Mg₃VO₄ (Pm-3m) | a learned potential, quasi-harmonic to first order, on a structure that the potential relaxed and DFT didn't | linear thermal expansion coefficient αc at 300 K calculated with a machine learning interatomic potential 9.6 ×10⁻⁶ K⁻¹